Calculated properties

PrZn₃P₃ (P6₃/mmc), holes / HSE06 / Seebeck coefficient at room temperature and a carrier concentration of 1e+18 cm⁻³: 446 μV K⁻¹ / Seebeck coefficient at room temperature and a carrier concentration of 1e+19 cm⁻³: 252 μV K⁻¹ / Seebeck coefficient at room temperature and a carrier concentration of 1e+20 cm⁻³: 83 μV K⁻¹ / Seebeck coefficient at room temperature and a carrier concentration of 1e+21 cm⁻³: 35 μV K⁻¹
ZrGeTeSe₃ (Cmc2₁), holes / HSE06 + SOC / Seebeck coefficient at room temperature and a carrier concentration of 1e+21 cm⁻³: 17 μV K⁻¹
LaCuSn (P6₃/mmc), electrons / HSE06 + SOC / Seebeck coefficient at room temperature and a carrier concentration of 1e+21 cm⁻³: -10 μV K⁻¹
Sr₃In₄Pb (Cmcm), electrons / HSE06 + SOC / Seebeck coefficient at room temperature and a carrier concentration of 1e+18 cm⁻³: 3 μV K⁻¹ / Seebeck coefficient at room temperature and a carrier concentration of 1e+19 cm⁻³: 3 μV K⁻¹
Ba3Sr3Sb2N2 (P63/mmc), electrons / HSE06 + SOC / Seebeck coefficient at room temperature and a carrier concentration of 1e+21 cm⁻³: -40 μV K⁻¹
K2PtTe2 (Immm), holes / HSE06 + SOC / Seebeck coefficient at room temperature and a carrier concentration of 1e+18 cm⁻³: 543 μV K⁻¹ / Seebeck coefficient at room temperature and a carrier concentration of 1e+19 cm⁻³: 347 μV K⁻¹ / Seebeck coefficient at room temperature and a carrier concentration of 1e+20 cm⁻³: 167 μV K⁻¹ / Seebeck coefficient at room temperature and a carrier concentration of 1e+21 cm⁻³: 42 μV K⁻¹
β-SnB₄O₇, electrons / HSE06 + SOC / Seebeck coefficient at room temperature and a carrier concentration of 1e+21 cm⁻³: -16 μV K⁻¹
Sc₂GeO₅ (C2/c), holes / r2SCAN + SOC / Seebeck coefficient at room temperature and a carrier concentration of 1e+21 cm⁻³: 79 μV K⁻¹
BaAuSb (P6₃/mmc), holes / r2SCAN + SOC (remark: The undoped crystal's own electrons and holes change the coefficient by 10 μV/K or more up to 10²⁰ per cm³ at 300 K, up to 10²⁰ at 600 K and up to 10²⁰ at 900 K, and the second set's often at heavier doping and lower temperature too. Those values, of which some even have their sign reversed, hang on the overlap, and on giving electrons and holes the same relaxation time. r2SCAN can close a real gap) / Seebeck coefficient at room temperature and a carrier concentration of 1e+20 cm⁻³: 13 μV K⁻¹
TaPtS₅ (Cmcm), holes / HSE06 + SOC / Seebeck coefficient at room temperature and a carrier concentration of 1e+21 cm⁻³: 8 μV K⁻¹
TiP₂ (Pnma), holes / r2SCAN + SOC (remark: The undoped crystal's own electrons and holes change the coefficient by 10 μV/K or more up to 10²¹ per cm³ at 300 K, up to 10²¹ at 600 K and up to 10²¹ at 900 K, and the second set's often at heavier doping and lower temperature too. Those values, of which some even have their sign reversed, hang on the overlap, and on giving electrons and holes the same relaxation time. r2SCAN can close a real gap) / Seebeck coefficient at room temperature and a carrier concentration of 1e+20 cm⁻³: -4 μV K⁻¹ / Seebeck coefficient at room temperature and a carrier concentration of 1e+21 cm⁻³: -4 μV K⁻¹
Sm(OH)2Cl (Pnma), holes / HSE06 / Seebeck coefficient at room temperature and a carrier concentration of 1e+18 cm⁻³: 602 μV K⁻¹ / Seebeck coefficient at room temperature and a carrier concentration of 1e+19 cm⁻³: 405 μV K⁻¹ / Seebeck coefficient at room temperature and a carrier concentration of 1e+20 cm⁻³: 217 μV K⁻¹ / Seebeck coefficient at room temperature and a carrier concentration of 1e+21 cm⁻³: 79 μV K⁻¹
SrPd₃O₄ (Pm3̄n), holes / HSE06 + SOC / Seebeck coefficient at room temperature and a carrier concentration of 1e+18 cm⁻³: 444 μV K⁻¹ / Seebeck coefficient at room temperature and a carrier concentration of 1e+19 cm⁻³: 321 μV K⁻¹ / Seebeck coefficient at room temperature and a carrier concentration of 1e+20 cm⁻³: 174 μV K⁻¹ / Seebeck coefficient at room temperature and a carrier concentration of 1e+21 cm⁻³: 109 μV K⁻¹
LiH2AsO4 (Pna21), holes / HSE06 + SOC (remark: The holes are so heavy that they may hop rather than move in bands, which the calculation assumes) / Seebeck coefficient at room temperature and a carrier concentration of 1e+18 cm⁻³: 808 μV K⁻¹ / Seebeck coefficient at room temperature and a carrier concentration of 1e+19 cm⁻³: 610 μV K⁻¹ / Seebeck coefficient at room temperature and a carrier concentration of 1e+20 cm⁻³: 411 μV K⁻¹ / Seebeck coefficient at room temperature and a carrier concentration of 1e+21 cm⁻³: 212 μV K⁻¹
YWC₂ (Pnma), electrons / r2SCAN + SOC (remark: The undoped crystal's own electrons and holes change the coefficient by 10 μV/K or more up to 10²¹ per cm³ at 300 K, up to 10²¹ at 600 K and up to 10²¹ at 900 K, and the second set's often at heavier doping and lower temperature too. Those values, of which some even have their sign reversed, hang on the overlap, and on giving electrons and holes the same relaxation time. r2SCAN can close a real gap. HSE06 gives these bands no gap) / Seebeck coefficient at room temperature and a carrier concentration of 1e+18 cm⁻³: -1 μV K⁻¹ / Seebeck coefficient at room temperature and a carrier concentration of 1e+19 cm⁻³: -1 μV K⁻¹